Calculated properties

Formula; Space group; Theory; Conduction-band density-of-states effective mass [mₑ]; Electron effective density of states (Nc) at room temperature [cm⁻³]; Energy separation to the next conduction band [eV]; Hole effective mass [mₑ]; mdh* [mₑ]; Effective valence band density of states (300 K) [cm⁻³]
Ba2H2Se; P-3m1; r2SCAN+rVV10; 1.5; 4.5e+19; 2.23; 0.77; 0.76; 1.7e+19